First-principles data

We ran DFT-r2SCAN on a C DB backed by three Si atoms near the interface of SiO2 with the polar faces of 4H-SiC, interface model 3 (interface 2 (SiO2 on the carbon face, (000-1), of 4H-SiC), 0.9 Å into the 4H-SiC) (remark: one site in one model; the same calculation in HSE06 failed its lab check) and found that its ε(0/-1) − E_VBM, 4H-SiC is 1.58 eV.